Simulation summary

Task: estimate the r2SCAN with HSE06 band edges result for an In-on-Bi antisite defect (In_Bi) in Bi3InMo2O12 (C2/c) (Wyckoff position 4e at (0, 0.16, 0.25)).
Answer: ZPL position for hole capture by a center of charge -1 3.08 eV, reorganization energy for hole capture by the q = -1 defect 0.94 eV, mean energy of the phonons coupled to hole capture by a centre of charge -1 48 meV, ΔE_b (classical, nonradiative hole capture, q = -1) 1.21 eV, free-to-bound emission peak (radiative hole capture, initial q = -1) 2.14 eV and emission bandwidth at 300 K for hole capture by a center of charge -1 0.59 eV

Task: estimate the DFT (r2SCAN) result for a dilute In solute in TaN (P-62m) (remark: it replaces Ta).
Answer: ΔH_sol at saturation 2.64 eV and volume change 3.3 Å³ per solute atom

Q: What does DFT (r2SCAN) give for the (111) surface of Co3S4 (Fd-3m) (ending in half a plane of Co over S, from the bulk band edges)?
A: The electron affinity is 5.45 eV.

Q: What does DFT (r2SCAN) give for a (110)-oriented NdRh3C surface (Pm-3m) (terminated by half a plane of Rh, with NdRhC beneath)?
A: The surface energy is 1.77 J/m².

Q: What does r2SCAN with HSE06 band edges give for a Zn-on-Cu antisite defect (Zn_Cu) in nowackiite (Cu6Zn3As4S12) (9b (0.04 0.59 0), allowed μ_i giving the lowest defect E_form) (remark: further charges may be stable)?
A: The formation energy with the Fermi level at midgap is 0.93 eV.

Task: estimate the hybrid DFT (HSE06) result for Zn-site Na next to Zn-site Ag (Na_Zn–Ag_Zn) in zinc blende ZnS.
Answer: acceptor ionization energy (-/0) 0.81 eV, E_c − ε(-/0) 2.56 eV, ε(2-/-) − E_v 1.27 eV and E_c − ε(2-/-) 2.10 eV

Q: What does DFT (r2SCAN) give for the (100) surface of ThRhSi3 (I4mm) (ending in ThRhSi3 over ThRhSi3)?
A: The outward shift δz of outer Si atoms with respect to mid-slab is 0.03 angstrom, the outward shift δz of outer Th atoms with respect to mid-slab is -0.21 angstrom and the outward shift δz of outer Rh atoms with respect to mid-slab is -0.14 angstrom.

Q: What does r2SCAN with HSE06 band edges give for N-site C (C_N) in YAl7N8 (Cm) (site at 0.7 0 0.01, multiplicity 2, Wyckoff letter a) (remark: further charges may be stable)?
A: The ε(+/3+) − E_v is 0.30 eV, the E_c − ε(+/3+) is 4.23 eV, the ε(0/+) − E_v is 0.92 eV, the donor ionization energy (0/+) is 3.61 eV, the acceptor ionization energy (-/0) is 1.38 eV and the E_c − ε(-/0) is 3.15 eV.